crystal & symmetry & case & method & remark & result \\
\hline
AlN & - & Ni interstitial defect (Ni$_\text{i}$) & r2SCAN with HSE06 band edges & a lower state may be missing; a further charge may be stable & most positive stable charge state 2 e \\
monoclinic ScAl$_{7}$N$_{8}$ & #8 & substitutional Si on the Sc site (Si$_\text{Sc}$), ordered alloy & r2SCAN with HSE06 band edges & a further charge may be stable; this method missed its lab check & most positive stable charge state 1 e; lowest value of q among the stable charge states 0.00 e \\